Cu4Si (I4/m) by PBEsol => density of states within about 0.4 eV of the Fermi energy 0.259 states/eV per atom
Ga7As2Sb5 (Cm), neutral Sb vacancy (V_Sb) (site 1 of 5), 42-atom simulation cell by r2SCAN+D4 => theoretical HOMO-LUMO gap 0.000 eV
Mg3Y4Ru2 (P2/m), (110) face, thickness t = 10.2 Å by SG4 => WF 3.11 eV
AuAlS2 (P2/c), (110) face, thickness t = 15.7 Å by HISS => theoretical Eg 2.02 eV
ZnMnSiO5 (P-1), neutral Si vacancy (V_Si), 32-atom simulation cell by WC (remark: not the ground state) => total spin magnetic moment of the cell 8 μB, maximum spin magnetic moment on a single atom 2.148 μB
Sc5Ru4Rh (P4/mmm) by PET-OMat-S (machine-learned potential) => heat of formation -0.61 eV per atom
CdSnCl6 (R-3) by MACE-MPA-0 (machine-learned potential) => elastic modulus C44 13.72 GPa, ν (Hill average) 0.219, aggregate compressional wave velocity VP 3.007 km/s, aggregate shear-wave velocity VS 1.805 km/s, elastic Debye temperature θD 197.9 K
TaRuCu2 (I4/mmm), (100) face, thickness t = 7.3 Å by r2SCAN => WF 4.60 eV
VTaNbC3 (I4mm) by MACE-MPA-0 (machine-learned potential) => average volume per atom 10.7 Å3/atom
Zr3TiNi4In2Sb2 (C2) by HSEsol (remark: doubtful: it includes the strain energy of another functional's geometry) => ΔH_mix relative to Ti2Ni2InSb (I-42d) and Zr2Ni2InSb (I-42d) 12.78 meV atom⁻¹
Ti8Co3Ag (P4/mmm), Cd at the Ag position (Cd_Ag), 1 of 4 replaced by PET-OMat-S (machine-learned potential) => substitutional energy 0.03 eV
Ta2WMoN4 (P3m1), neutral W antisite on the Ta site (W_Ta) (site 2 of 2), 32-atom simulation cell by GAM (remark: doubtful: the cells may differ in a second way, such as a distortion that only some of them made, so their differences needn't come from the stated change) => density of states within about 0.4 eV of the Fermi energy 0.303 states/eV per atom
YTiIr2Al (I-4m2) by PBEsol => bulk elastic modulus 155 GPa
BaV2F6 (P-31m), neutral H interstitial, 27-atom cell by r2SCAN+D3(BJ)-ATM (remark: not the ground state) => total spin magnetic moment of the cell 17 μB, maximum spin magnetic moment on a single atom 2.328 μB
Rh2AgSn2 (P4/mbm), (101) face, thickness t = 11.4 Å by r2SCAN+D3(BJ)-ATM => density of states within about 0.2 eV of the Fermi energy 0.430 states/eV per atom
Ge3S2I2 (C2/m) by r2SCAN+rVV10 => lattice parameter a 12.55 Å, lattice constant b 3.974 Å, c-axis lattice parameter 7.888 Å, crystal density 4.585 g/cm3, avg. NN distance rNN 2.594 Å, angle between the a and c axes of the conventional cell 99.50 degrees
La2Pt3AgSi4 (P-4m2) by vdW-DF-cx => heat of formation -0.99 eV per atom
YRh4Ga2Al (R-3m) by r2SCAN => density of states within about 0.4 eV of the Fermi energy 0.270 states/eV per atom
CoPt2Ni (I4/mmm), (100) face, thickness t = 9.4 Å by PET-OMat-S (machine-learned potential) => surface energy 2.12 J/m^2
HfTiTe4 (P2/m) by optB88-vdW => heat of formation -0.82 eV per atom
TiWRu3Co3 (P4mm) by r2SCAN => lattice parameter a 3.699 Å, c-axis lattice parameter 7.413 Å
Ti2GaC MAX phase, (11-20) face, thickness t = 7.6 Å by PBEsol => surface energy 2.64 J/m^2
potassium chromium disulfide (KCrS2) (P-3m1), (11-20) face, thickness t = 7.2 Å by TPSS => electron affinity χ 2.96 eV
HfTa3V4C8 (Pm), W at the vanadium position (W_V) (site 2 of 4), 1 of 8 replaced by r2SCAN => substitutional energy 1.18 eV
zirconium nitride chloride (ZrNCl), O at the N position (O_N) in a sheet, 1 of 8 replaced by r2SCAN+rVV10 => theoretical widest band gap in the vicinity of the Fermi level 2.507 eV, theoretical HOMO-LUMO gap 0.000 eV
HfVGe (P4/nmm), (100) face, thickness t = 3.7 Å by HSE06 (remark: doubtful: it includes the strain energy of another functional's geometry) => surface energy 2.54 J/m^2
YPt2Cu (I4/mmm) by PBEsol (remark: without LO-TO splitting) => ω_max(Γ) 203 cm-1
Ti6V6MnCu2 (Fmmm) by PET-OMat-S (machine-learned potential) => heat of formation -0.06 eV per atom
Li2BaSiSSe3 (Cm), Cl at the S position (Cl_S), 1 of 8 replaced by HSE06 => lattice parameter a 8.363 Å, lattice constant b 9.737 Å, c-axis lattice parameter 6.371 Å, volumetric strain based on volume per atom 0.714 %
Cr3FeCo4 (Fmm2) by MEAM (force field) => polycrystalline shear modulus in the Voigt-Reuss-Hill approximation 47.93 GPa, E_VRH 132.8 GPa, highest zone-center phonon frequency of the computed cell 281.4 cm-1, ΔH_mix relative to CrCo (Pmma) and FeCo (Pmma) -3.806 meV atom⁻¹, ν (Hill average) 0.386, aggregate compressional wave velocity VP 5.616 km/s
Ca2Pt2Ga (P-1) by HSEsol => density of states within about 0.4 eV of the Fermi energy 0.270 states/eV per atom
Y3C2, (11-20) slab, ~7 Å thick, outermost Y replaced by Lu by SG4 => theoretical Eg 0.00 eV